Computed values

According to LAK, RuPdAl2 (space group P4/mmm) (remark: doubtful: it includes the strain energy of another functional's geometry) has a ΔE_mix vs. Pm-3m PdAl and Pm-3m RuAl of -95.83 meV/atom.